| Formula | Case | Functional | Remark | Result |
|---|---|---|---|---|
| uncovered (10-10) surface of beta-phase Si3N4 | etch step Cl2(g) → Cl (on 1 N) + Cl (on 1 Si), with the surface's N-Si parted (Cl2 breaking its Cl-Cl bond), supercell cross-section 1.32 nm² | r²SCAN+rVV10 | not checked against measurements; no saddle was found | E_act (measured from the beginning of the reaction pathway) 0.00 eV |
| a-InGaZnO4 (low density, 5.53 g/cc) | O atom (neighbours In at 2.12 Å (which has 4 O), In at 2.13 Å (5 O), In at 2.16 Å (5 O), Zn at 2.29 Å (4 O); 2.56 Å from the defect) at interstitial H (charge -1; as H on metal; nearest metals Zn at 1.6 Å, In at 2.0 Å, Zn at 3.2 Å, Zn at 3.3 Å and In at 3.7 Å) | LAK on r²SCAN geometries | such values missed their lab check; a learned potential made the glass; usually not the lowest form at this charge | electric quadrupole coupling constant C_Q of the O-17 nucleus 3.67 MHz; quadrupolar asymmetry parameter η_Q 0.61 |
| acid hydrolysis of the Ge–O bond in Ge(OH)2F-OSiH3 (a cluster model of SiGe oxide) with aqueous H3O⁺ | associative pathway, 3 additional explicit waters, etchant concentration 1 mol/L | PBE0-D3(BJ)/SMD//B3LYP-D4 | this method missed its lab check; probably too high, as the hydronium must stay beside the bond | Gibbs free energy of the reactant complex relative to the separated reactants at 25 °C 25.1 kJ/mol; ΔG‡(TS1) vs. separated reactants (Ge–O formation, 25 °C) 44.8 kJ/mol; ΔG for forming the first intermediate, an adduct, from the separate reactants at 25 °C 32.4 kJ/mol; free energy of the second transition state (2 hydrogen transfers) with respect to the isolated reactants at 25 °C 47.9 kJ/mol; relative Gibbs energy of the adduct INT2 (25 °C, separated reactants as zero) 47.2 kJ/mol; free energy of the third transition state (Ge-O bond breaking) with respect to the isolated reactants at 25 °C 51.3 kJ/mol |
| low quartz (SiO2) | Fe_i center, M_tot = 3 μ_B at q = -1, M_tot = 2 μ_B at q = -2, metastable state at q = -1 | HISS | such values missed their lab check | vertical photoionisation energy for electron release from charge state -2 2.92 eV; classical (Franck-Condon) emission energy for radiative hole capture at charge -2 6.06 eV |